| formula | case | functional | remark | C_Q(¹¹⁵In) [MHz] | electric field gradient asymmetry parameter |
|---|---|---|---|---|---|
| a-In–Ga–Zn–O with cation ratio In:Ga:Zn = 5:1:6 | In atom (bonded to 5 O; 2.61 Å from the defect) at interstitial H (charge -1; as a hydroxyl; nearest metals Zn at 2.3 Å, In at 2.6 Å, In at 2.8 Å, Zn at 2.9 Å and In at 2.9 Å) | r²SCAN | such values missed their lab check, which had only other elements; a learned potential made the glass; it may ionize in a larger cell; metals trap two of the electrons, and in HSE06 such forms are almost never as stable as charge +1 | 217 | 0.76 |